DFT results

Calculations on KSc4B6O2 (P-3m1) with r2SCAN yield a mass per unit volume of 3.61 g/cm^3, a formation energy with respect to competing phases of 65 meV/atom, a cohesive energy of 6.09 eV per atom and a DOS(E_F) of 0.16 per eV per atom.
Calculations on tetragonal lead nickel fluoride (Pb₂NiF₆) (P4₂/ncm, No. 138) with r2SCAN+U+rVV10 yield a mass per unit volume of 8.01 g/cm^3 and a formation energy with respect to competing phases of -17 meV/atom.
Calculations on orthorhombic MgSi₂O₅ (Pbcn, No. 60) with r2SCAN yield a mass per unit volume of 2.80 g/cm^3, a formation energy with respect to competing phases of 34 meV/atom and a cohesive energy of 6.17 eV per atom.
Calculations on rhombohedral AgW₁₉Te₆Se₃₂ (R3, No. 146) with r2SCAN+rVV10 yield a mass per unit volume of 8.35 g/cm^3, a formation energy with respect to competing phases of 77 meV/atom, a cohesive energy of 5.00 eV per atom and a DOS(E_F) of 0.12 per eV per atom.
Calculations on monoclinic palladium aluminum telluride (PdAlTe₂) (P2/m, No. 10) with r2SCAN+rVV10 yield a mass per unit volume of 6.23 g/cm^3, a formation energy with respect to competing phases of 102 meV/atom, a cohesive energy of 3.73 eV per atom and a DOS(E_F) of 0.46 per eV per atom.
Calculations on monoclinic lanthanum bismuth selenide (LaBiSe₃) (P2₁/m, No. 11) with r2SCAN+D4 yield a mass per unit volume of 7.24 g/cm^3, a formation energy with respect to competing phases of 114 meV/atom and a DOS(E_F) of 0.26 per eV per atom.
With r2SCAN+U, we obtain for monoclinic NaCaScWO₆ (P2₁, No. 4) a mass per unit volume of 5.44 g/cm^3 and a formation energy with respect to competing phases of -6 meV/atom.
With r2SCAN, we obtain for tetragonal Ni-Cu-Zn compound Ni₂Cu₂Zn₃ (I4/mmm, No. 139) a mass per unit volume of 8.85 g/cm^3, a formation energy with respect to competing phases of 10 meV/atom, a cohesive energy of 3.25 eV per atom and a DOS(E_F) of 0.31 per eV per atom.
With r2SCAN, we obtain for tetragonal Li₂CdSiS₄ (P4̄2₁m, No. 113) a mass per unit volume of 2.79 g/cm^3, a formation energy with respect to competing phases of 37 meV/atom and a cohesive energy of 3.68 eV per atom. Experimentally, Li2CdSiS4 (orthorhombic, Pmn21) has a density of 2.88 g/cm³ (X-ray density).
Calculations on monoclinic Li₄₇TcO₂₃N (Pm, No. 6) with r2SCAN yield a mass per unit volume of 2.37 g/cm^3, a formation energy with respect to competing phases of 155 meV/atom and a cohesive energy of 3.86 eV per atom.
With r2SCAN+rVV10, we obtain for monoclinic cesium barium tantalum oxide (Cs₃Ba₂TaO₆) (C2/m, No. 12) a mass per unit volume of 6.58 g/cm^3, a formation energy with respect to competing phases of 29 meV/atom and a cohesive energy of 5.25 eV per atom.
Calculations on Sr2N (P63mc) with r2SCAN+rVV10 yield a mass per unit volume of 3.57 g/cm^3, a formation energy with respect to competing phases of -93 meV/atom, a cohesive energy of 3.62 eV per atom and a DOS(E_F) of 0.29 per eV per atom. Experiment gives Sr2N (R-3m) a density of 3.547 g/cm³ (X-ray).
With r2SCAN, we obtain for trigonal TlAsTeO₆ (P3̄1c, No. 163) a mass per unit volume of 5.99 g/cm^3, a formation energy with respect to competing phases of -13 meV/atom and a cohesive energy of 3.84 eV per atom.
With r2SCAN, we obtain for tetragonal CdGeN₂ (I4̄2d, No. 122) a mass per unit volume of 6.76 g/cm^3, a formation energy with respect to competing phases of 10 meV/atom and a cohesive energy of 3.71 eV per atom.
With r2SCAN, we obtain for monoclinic gallium zirconium fluoride (GaZrF₇) (P2₁, No. 4) a mass per unit volume of 4.42 g/cm^3, a formation energy with respect to competing phases of 12 meV/atom and a cohesive energy of 5.16 eV per atom.
With r2SCANh, we obtain for monoclinic silver zinc oxide (AgZn₂₃O₂₄) (C2/m, No. 12) a mass per unit volume of 7.07 g/cm^3 and a formation energy with respect to competing phases of 117 meV/atom.
Calculations on tetragonal niobium vanadium germanide (Nb₄VGe₃) (I4/mcm, No. 140) with r2SCAN yield a mass per unit volume of 8.22 g/cm^3, a cohesive energy of 5.78 eV per atom and a DOS(E_F) of 0.468 per eV per atom.
With r2SCAN, we obtain for cubic Ni-Rh compound Ni₃Rh (Pm3̄m, No. 221) a mass per unit volume of 10.03 g/cm^3, a formation energy with respect to competing phases of 17 meV/atom, a cohesive energy of 4.83 eV per atom and a DOS(E_F) of 1.12 per eV per atom.
With r2SCAN, we obtain for tetragonal yttrium manganese titanium oxide (YMnTi₂O₆) (P4₂/nmc, No. 137) a mass per unit volume of 5.12 g/cm^3, a formation energy with respect to competing phases of 44 meV/atom, a cohesive energy of 6.55 eV per atom and a DOS(E_F) of 0.26 per eV per atom.
With r2SCAN, we obtain for rhombohedral scandium gallium oxide (ScGaO₃) (R3̄, No. 148) a mass per unit volume of 5.08 g/cm^3, a formation energy with respect to competing phases of 56 meV/atom and a cohesive energy of 5.99 eV per atom.
Calculations on monoclinic calcium copper oxide (Ca₁₅CuO₁₆) (C2/m, No. 12) with r2SCAN0 yield a mass per unit volume of 3.57 g/cm^3 and a formation energy with respect to competing phases of 30 meV/atom.
With r2SCAN, we obtain for cubic cobalt copper aluminum silicide (Co₂₁Cu₆Al₂₃Si₄) (P4̄3m, No. 215) a mass per unit volume of 6.23 g/cm^3, a formation energy with respect to competing phases of 46 meV/atom, a cohesive energy of 4.58 eV per atom and a DOS(E_F) of 0.35 per eV per atom.
Calculations on tetragonal sodium nickel cobalt oxide (NaNi₂CoO₆) (I4₁/amd, No. 141) with r2SCAN+U+rVV10 yield a mass per unit volume of 4.88 g/cm^3 and a formation energy with respect to competing phases of 113 meV/atom.
Calculations on orthorhombic Cu₂ZnSiSe₄ with r2SCAN yield a mass per unit volume of 5.27 g/cm^3, a formation energy with respect to competing phases of 4 meV/atom and a cohesive energy of 3.49 eV per atom. As measured, it has a density of 5.22 g/cm³ (orthorhombic, experimental density).